ZrTiTe$_4$ (P2/m), Bi$_{\mathrm{Zr}}$ defect, 1 in every 4 substituted; r²SCAN+rVV10+SOC (remark: doubtful: it includes the strain energy of another functional's geometry); substitutional energy 3.23 eV
orthorhombic tungsten(VI) oxide (Pbcn), Mg$_{\mathrm{W}}$ defect, 1 in every 8 substituted; r²SCAN (remark: doubtful: the run may have ended in a false, metastable or unconverged electronic or spin state); substitutional energy 8.13 eV
Ga$_6$AlP$_2$As$_5$ (Cm), Ge$_{\mathrm{Ga}}$ defect (site 6 of 6), 1 in every 12 substituted; GGA-PBEsol (remark: doubtful); substitutional energy 1.30 eV
gold (Au), Na$_{\mathrm{Au}}$ defect, 1 in every 27 substituted; rev-vdW-DF2 (remark: doubtful: it includes the strain energy of another functional's geometry); substitutional energy -0.63 eV
copper tantalum telluride (Cu$_3$TaTe$_4$) (P$\bar{4}$3m), P$_{\mathrm{Te}}$ defect, 1 in every 16 substituted; PET-MAD-S 1.6 (machine-learned potential); substitutional energy 0.52 eV
MgAg$_2$GeS$_4$ (Pmn2$_1$), Sb$_{\mathrm{Ge}}$ defect, 1 in every 4 substituted; LDA (remark: doubtful: it includes the strain energy of another functional's geometry); substitutional energy 1.50 eV
L12 VPt$_3$, Rh$_{\mathrm{Pt}}$ defect, 1 in every 24 substituted; GGA-PBEsol; substitutional energy -0.01 eV
Mo$_3$S$_4$ (R$\bar{3}$), Sb$_{\mathrm{Mo}}$ defect, 1 in every 12 substituted; GGA-PBEsol; substitutional energy 3.66 eV